At the r²SCAN level, BaMnSc2S5 [Pmc21, #26] shows a magnetic moment of 0.00 μB per atom.